Cu substituting for Si at the Σ19 (331)[1-10] symmetric tilt grain boundary in diamond-cubic Si, substituting for Si 3.8 Å from the boundary plane, charge 0, one solute atom per 0.97 nm² by r2SCAN (remark: not checked against measurements) => segregation energy relative to a substitutional site in bulk Si (negative = favorable segregation) -0.30 eV